{"compound": "CaF2(111) facet", "system": "ligand transfer F* + TiCl4 → Cl* + TiFCl3, which hands Cl to a top Ca atom (originally bonded to 7 F), 1.52 nm² surface cell", "method": "r²SCAN+rVV10", "length of the new Cl-Ca bond in the product [Å]": 2.81}